Simulation summary

Hf₅TiC₂N₄ [C2/m, monoclinic], +1.5% biaxial strain in (001), no Poisson relaxation by DFT (r2SCAN) -> mean density of states in a window of roughly ±0.4 eV centred on E_F 0.281 states/eV per atom, strain energy 10.31 meV/atom, mean in-plane stress (negative in compression) 9.476 GPa
Sc6GeTe3Se2 [C2/m] by hybrid DFT (HSE06) -> mean density of states in a window of roughly ±0.4 eV centred on E_F 0.396 states/eV per atom